## V7Co (I4/mmm)
r2SCAN results
unscreened Drude plasma energy: 4.66 eV
smallest principal Drude plasma energy ħω_p: 3.65 eV
lowest plasmon energy: 11.13 eV
−ε_1/ε_2 at 633 nm: 0.28
solar absorptance α_s (opaque): 34 %
visible light transmission (VLT) through a 10 nm film: 19 %

## Hf6TaIn5 (Cmmm)
r2SCAN results
unscreened Drude plasma energy: 2.59 eV
smallest principal Drude plasma energy ħω_p: 2.45 eV
lowest plasmon energy: 14.34 eV
solar absorptance α_s (opaque): 44 %
visible light transmission (VLT) through a 10 nm film: 22 %
width of the photon-energy range with hyperbolic dispersion: 0.00 eV

## HfIrAl (P-62m)
r2SCAN results
unscreened Drude plasma energy: 3.76 eV
smallest principal Drude plasma energy ħω_p: 2.67 eV
lowest plasmon energy: 18.08 eV
solar absorptance α_s (opaque): 47 %
visible light transmission (VLT) through a 10 nm film: 20 %
width of the photon-energy range with hyperbolic dispersion: 0.00 eV

## LaIr2Sn2 (P4/nmm)
r2SCAN results
unscreened Drude plasma energy: 3.68 eV
smallest principal Drude plasma energy ħω_p: 2.16 eV
lowest plasmon energy: 14.33 eV
solar absorptance α_s (opaque): 45 %
visible light transmission (VLT) through a 10 nm film: 29 %
width of the photon-energy range with hyperbolic dispersion: 0.02 eV

## La2Pt3AuGe4 (P-4m2)
r2SCAN results
unscreened Drude plasma energy: 4.75 eV
smallest principal Drude plasma energy ħω_p: 3.55 eV
lowest plasmon energy: 13.11 eV
solar absorptance α_s (opaque): 44 %
visible light transmission (VLT) through a 10 nm film: 33 %
width of the photon-energy range with hyperbolic dispersion: 0.00 eV

## IrGe2 (C2/m)
r2SCAN results
unscreened Drude plasma energy: 3.96 eV
smallest principal Drude plasma energy ħω_p: 2.87 eV
lowest plasmon energy: 20.25 eV
solar absorptance α_s (opaque): 52 %
visible light transmission (VLT) through a 10 nm film: 24 %
width of the photon-energy range with hyperbolic dispersion: 0.14 eV

## FeAuSn2 (P-3m1)
r2SCAN results
unscreened Drude plasma energy: 5.29 eV
lowest plasmon energy: 14.05 eV
−ε_1/ε_2 at 633 nm: 0.33
solar absorptance α_s (opaque): 33 %
visible light transmission (VLT) through a 10 nm film: 17 %
average interband ε₂ between 800 and 2500 nm: 43

## La2YIn3 (P4/mmm)
r2SCAN results
unscreened Drude plasma energy: 3.13 eV
smallest principal Drude plasma energy ħω_p: 2.49 eV
lowest plasmon energy: 10.28 eV
−ε_1/ε_2 at 633 nm: 0.24
solar absorptance α_s (opaque): 39 %
visible light transmission (VLT) through a 10 nm film: 21 %

## CaPd5Au6 (Cmmm)
r2SCAN results
unscreened Drude plasma energy: 4.98 eV
smallest principal Drude plasma energy ħω_p: 4.18 eV
−ε_1/ε_2 at 633 nm: 0.25
solar absorptance α_s (opaque): 39 %
visible light transmission (VLT) through a 10 nm film: 30 %
width of the photon-energy range with hyperbolic dispersion: 0.00 eV

## Ca2Cu4Al5 (Fmmm)
r2SCAN results
unscreened Drude plasma energy: 4.16 eV
smallest principal Drude plasma energy ħω_p: 3.55 eV
lowest plasmon energy: 13.57 eV
−ε_1/ε_2 at 633 nm: 0.33
solar absorptance α_s (opaque): 37 %
visible light transmission (VLT) through a 10 nm film: 24 %

## BaPd2SnP (P4/nmm)
r2SCAN results
unscreened Drude plasma energy: 4.60 eV
smallest principal Drude plasma energy ħω_p: 3.74 eV
lowest plasmon energy: 2.63 eV
above-plasmon transparency window width: 0.00 eV
−ε_1/ε_2 at 633 nm: 0.69
solar absorptance α_s (opaque): 41 %

## YbFe6Ge6 (P6/mmm)
r2SCAN results
unscreened Drude plasma energy: 1.70 eV
smallest principal Drude plasma energy ħω_p: 1.62 eV
lowest plasmon energy: 18.43 eV
solar absorptance α_s (opaque): 46 %
visible light transmission (VLT) through a 10 nm film: 22 %
width of the photon-energy range with hyperbolic dispersion: 0.00 eV

## TiNb3Sn2B2 (P3m1)
r2SCAN results
unscreened Drude plasma energy: 4.07 eV
smallest principal Drude plasma energy ħω_p: 3.19 eV
lowest plasmon energy: 18.77 eV
solar absorptance α_s (opaque): 48 %
visible light transmission (VLT) through a 10 nm film: 24 %
width of the photon-energy range with hyperbolic dispersion: 0.00 eV

## SrPtZn2 (Cmcm)
r2SCAN results
unscreened Drude plasma energy: 4.51 eV
smallest principal Drude plasma energy ħω_p: 3.01 eV
lowest plasmon energy: 10.50 eV
−ε_1/ε_2 at 633 nm: 0.73
solar absorptance α_s (opaque): 36 %
visible light transmission (VLT) through a 10 nm film: 35 %

## MgZr2Cu (P4mm)
r2SCAN results
unscreened Drude plasma energy: 3.82 eV
smallest principal Drude plasma energy ħω_p: 3.63 eV
lowest plasmon energy: 13.73 eV
−ε_1/ε_2 at 633 nm: 0.31
solar absorptance α_s (opaque): 38 %
visible light transmission (VLT) through a 10 nm film: 21 %

## Hf2Rh2Sn (P4/mbm)
r2SCAN results
unscreened Drude plasma energy: 3.29 eV
smallest principal Drude plasma energy ħω_p: 2.66 eV
lowest plasmon energy: 15.92 eV
solar absorptance α_s (opaque): 42 %
visible light transmission (VLT) through a 10 nm film: 24 %
width of the photon-energy range with hyperbolic dispersion: 0.00 eV